With LDA+SOC, we obtain for orthorhombic Ti3VSi4 (Pmmm) a density of states within about 0.2 eV of the Fermi level of 0.651 states/eV per atom.
Calculations on orthorhombic Zr2HfN3 (Immm) with DFT (PBE) yield a density of states within about 0.2 eV of the Fermi level of 0.314 states/eV per atom.